Calculations on the aqueous conversion of [RuF2(OH)2(H2O)2]⁻ (octahedral, doublet) to [RuF2(OH)2]⁻ (square planar, quartet) (balanced by liquid water) with LC-ωPBE-D3(BJ)/SMD//B3LYP-D4 with no outer waters (remark: not checked against measurements) yield a ΔG°(25 °C) of -16.2 kJ/mol.
Calculations on the aqueous conversion of [Ru(C3H6NO2)(H2O)4]²⁺ (octahedral, doublet, ligand bound by 1 amine N and 1 carboxyl O) to [Ru(C3H7NO2)(OH)(H2O)3]²⁺ (octahedral, doublet, ligand bound by 1 amine N and 1 carboxyl O, protonated at carboxyl O) (balanced by liquid water; ligand, in any protonation state: β-alaninate) with LC-ωPBE-D3(BJ)/SMD//B3LYP-D4 with no outer waters (remark: not checked against measurements) yield a ΔG°(25 °C) of 10.0 kJ/mol.
Calculations on the aqueous conversion of [In(H3SiO4)(OH)(H2O)4]⁺ (octahedral, singlet, ligand bound by 1 O, protonated at O ×3) to [In(H3SiO4)(OH)(H2O)5]⁺ (pentagonal bipyramidal, singlet, ligand bound by 1 O, protonated at O ×3) (balanced by liquid water; ligand, in any protonation state: silicate) with LC-ωPBE-D3(BJ)/SMD//B3LYP-D4 with no outer waters (remark: not checked against measurements) yield a ΔG°(25 °C) of 23.1 kJ/mol.
With PBE0-D3(BJ)/SMD//B3LYP-D4 with no outer waters, we obtain for the aqueous conversion of [Ce(H3SiO4)(H2O)7]²⁺ (dodecahedral, doublet, ligand bound by 1 O, protonated at O ×3) to [Ce(H3SiO4)(H2O)8]²⁺ (capped square antiprismatic, doublet, ligand bound by 1 O, protonated at O ×3) (balanced by liquid water; ligand, in any protonation state: silicate) (remark: not checked against measurements) a ΔG°(25 °C) of 16.1 kJ/mol.